First-principles data

[r²SCAN] LiAg, slab cut parallel to the (110) plane, t ≈ 13 Å, outermost Li atoms replaced with Ti: magnetization M = 0.35 μB per atom